Calculated properties

With RPBE ΔSCF on r2SCAN+rVV10 geometries, we obtain for a surface Ir atom (bonded to H and 9 Ir; 1.2 Å below the adsorbate-free surface's top heavy atom; one of 3 alike) beside intact adsorbed AlEt3 on p(2×2)-O/Ir(111) (0.25 ML, fcc hollow) (0.98 nm⁻² coverage) (remark: its lab check passed, but had no case like this; at best metastable, as a reacted form is lower) a core-level Ir 4f7/2 binding energy (from the Fermi level, calibrated to one measured line) of 60.26 eV and a core-level Ir 4f7/2 binding-energy shift (relative to the substrate's own line) of -0.55 eV.